Computed values

Crystal & Symmetry & System & Theory & Remark & Result \\
\hline
AgCd2BSe4 & I-4 & - & PET-MAD-S 1.6 (machine-learned potential) & - & modulus of rigidity (Hill average) 21.17 GPa; Hill-averaged Young's modulus 56.85 GPa; C11 80.53 GPa; C12 50.69 GPa; C13 50.44 GPa; C33 77.55 GPa \\
Al3NiPt2 & P-4m2, #115 & - & r2SCAN & - & lattice parameter along the a axis 4.067 Å; c 5.971 Å \\
In4Rh3 & R-3m, #166 & (0001) surface, 14.5 Å thick film & r2SCAN & - & specific surface energy 1.08 J/m² \\
Ta2Mn3Ni & P63/mmc & - & PBEsol & - & bulk modulus K 274 GPa \\
face-centered cubic Ru & - & (110) surface, 4.0 Å thick film & AM05 & - & electronic DOS in a window of about ±0.2 eV centered on the Fermi energy 1.560 states/eV per atom \\
InCuAgPd2 & R3m, #160 & (11-20) surface, 8.7 Å thick film & HSE06 & doubtful: the cells may differ in a second way, such as a distortion that only some of them made, so their differences needn't come from the stated change & workfunction 4.17 eV \\
CrB & Cmcm, #63 & - & PBEsol & - & electronic DOS in a window of about ±0.4 eV centered on the Fermi energy 0.686 states/eV per atom \\
ScAg3AsPO8 & Cm & - & HSE06 & doubtful: two programs disagree under PBEsol & average bond length from As to its 4 closest atoms 1.691 Å \\
Hg4Au3AgS4 & P-1, #2 & - & PBEsol & - & volume per atom 23.6 Å³ per atom \\
V9Se8 & P1, #1 & Cl-for-Se substitution (Cl_Se) (site 2 of 8), substitution level 1/16 & HSE06 & - & electronic DOS in a window of about ±0.4 eV centered on the Fermi energy 0.321 states/eV per atom \\
BaCaCdAsBi & Cmc2_1, #36 & (100) surface, 6.8 Å thick film & PBEsol & - & ionization potential 3.85 eV \\
ordered TiW0.5Mo0.5S4 & Pmm2, #25 & neutral S vacancy (V_S) (next to 2 Ti and 1 W), 24-site supercell & r²SCAN-L & - & electronic DOS in a window of about ±0.4 eV centered on the Fermi energy 0.449 states/eV per atom \\
Hf2Zr6AsP7 & Fmm2 & close pair & HSE06 & - & electronic DOS in a window of about ±0.4 eV centered on the Fermi energy 0.370 states/eV per atom \\
W3NbS7Te & P3m1, #156 & P-for-S substitution (P_S) (site 4 of 7), substitution level 1/21 & LDA & doubtful: it includes the strain energy of another functional's geometry & substitutional energy 1.75 eV \\
ordered WMo2Al0.5Ga0.5 & Pmmm, #47 & - & HSE06 & - & computed electronic band gap 0.00 eV \\
La2CoMnO6 & P21/c & (010) surface, 8.1 Å film & PBEsol & - & specific surface energy 1.23 J/m² \\
ordered La3Sn0.5Ge0.5 & P4/mmm, #123 & neutral Ge vacancy (V_Ge), 32-atom cell, chemical potentials of the pure elements & optB88-vdW & doubtful: it includes the strain energy of another functional's geometry & E_form 3.54 eV \\
VSe5 & Cmcm, #63 & - & LDA & - & magnetic moment per atom 0.16 μB per atom \\
Ni3CoRu2 & P3m1, #156 & (11-20) surface, 6.5 Å thick film & r2SCAN & doubtful & workfunction 4.40 eV \\
Si3Ge2Sn & Pm & neutral Ge vacancy (next to 1 Si and 3 Sn), 24-atom cell & r2SCAN & - & mean radial shift ⟨Δr⟩ of the defect's first neighbours (negative if inward) -0.237 Å; maximum atomic displacement in the host lattice 0.385 Å \\
Ga5IrSc3 & P-62m, #189 & (10-10) surface, 5.7 Å thick film & PBEsol & - & electronic DOS in a window of about ±0.2 eV centered on the Fermi energy 1.014 states/eV per atom \\
Sn4PbS5 & I4, #79 & (100) surface, 4.6 Å thick film & HSE06 & - & specific surface energy 0.18 J/m² \\
Ag2AuPt & Pmm2, #25 & - & MACE-MPA-0 (machine-learned potential) & without LO-TO splitting & top zone-centre optical mode 153 cm-1 \\
AsP5 & Cm, #8 & - & PET-MAD-S 1.6+D3(BJ) (machine-learned potential) & - & volume per atom 20.3 Å³ per atom \\